DFT results

With CHGNet 0.3.0 (machine-learned potential), we obtain for Si2CGe (P3m1, no. 156) (under uniaxial strain of -0.75% in the [0001] direction) (remark: doubtful: it relaxed to a cell whose proportions differ from the given one's by over 8%) an energy relative to the unstrained structure of 0.343 meV atom⁻¹ and a uniaxial stress σ (positive in tension) of -0.998 GPa.